Simulation summary

yttrium aluminum tin germanide Y2AlSnGe2, (100) film, approximately 10 Å thick, indexed in the ordered unit cell, with La on the outermost Y sites
functional: DFT-LDA
work function: 2.80 eV